Computed values

* orthorhombic GaOI in Pca2_1, No. 29: HSE06 with spin-orbit coupling HSE06 direct–fundamental gap difference including SOC 0.00 eV, spin–orbit lowering of the HSE06 gap E_g 0.23 eV
* tetragonal MgZrN2 (magnesium zirconium nitride) in I4_1/amd, No. 141: r²SCAN+rVV10 formation energy from the elements -1.67 eV per atom
* tetragonal Ca2Pd2H (calcium palladium hydride) in P4/mmm, No. 123: PBEsol phonon-limited resistivity along the most conductive direction at 300 K 10.97 uOhm cm, ratio of the resistivity along the least conductive direction to that along the most conductive 1.46, phonon-limited electrical resistivity at 77 K from the Ziman formula 3.02 uOhm cm, phonon-limited TCR at 300 K 0.37 % per K, electron mean free time in the Drude model at 300 K 12.8 fs, DFT-PBEsol intraband plasma frequency 5.25 eV
* orthorhombic PtSnSe (platinum tin selenide) in Pca2_1, No. 29: PBE formation energy from the elements -0.56 eV per atom
* LiScMg2Sn2 in Fdd2: r²SCAN V/N 25.6 Å3/atom
* orthorhombic CsAgZrS3 (cesium silver zirconium sulfide) in Cmcm, No. 63: r²SCAN magnetic moment 0.00 μ_B/atom
* monoclinic MoO2Br2 (molybdenum dibromide dioxide) in Cc, No. 9: r²SCAN+rVV10 theoretical Kane parameter E_p for the transition across the lowest direct bandgap 0.03 eV
* cubic cadmium telluride, temperature: 300, bands: hse06, carriers: electrons, doping: 19: perturbation theory (r²SCAN) electronic relative permittivity ε_el provided to AMSET 7.5
* Sr5Cu6ThO12 in C2/m: r²SCAN+rVV10 spectral width of the transparent region above the lowest plasmon frequency 0.00 eV, hyperbolic window width ΔE 1.45 eV, CIELAB chroma C*_ab 15, CIE 1976 lightness (L*) 41, a* 11, yellowness (b*) -10
* rhombohedral Li4ZnP2 (lithium zinc phosphide) in R-3m, No. 166: a learned potential, at 300 K with vibrations, on a structure that the potential relaxed and DFT didn't finite-temperature volume V at 300 K (MLIP, vibrations included) 14.51 Å3/atom
* CsSn2I4Br in I4/mcm: r²SCAN+rVV10, averaged at 300 K avg. m_h* 1.63 m0
* tetragonal KTlTe2 (potassium thallium telluride) in I4/mcm, No. 140: r²SCAN+rVV10 magnetic moment 0.00 μ_B/atom
* orthorhombic Hg2MoO4·H2O in Pbcn, No. 60: r²SCAN magnetic moment 0.00 μ_B/atom
* TeSe in P3221, gap: HSE06, wavelength: 589, thickness: 500: r²SCAN+D4 theoretical Kane parameter E_p for the transition across the lowest direct bandgap 3.31 eV
* half-Heusler ScNiBi in F-43m: r²SCAN+rVV10, averaged at 300 K avg. m_h* 0.38 m0
* hexagonal intermetallic Y3NiGa5 in P-62m, No. 189: r²SCAN density 6.51 g cm⁻³, signed distance to the hull of all other phases (positive above) 13 meV atom⁻¹, atomization energy per atom 4.20 eV per atom, N(E_F) 0.25 per eV per atom